First-principles data

Ga4AlP5 (I-4m2), at 6 GPa by optB88-vdW → cell volume per atom 19.4 Å^3/atom
Bi3SbSeTe5 (Pm) by MACE-MPA-0+D3(BJ) (machine-learned potential) → cell volume per atom 32.4 Å^3/atom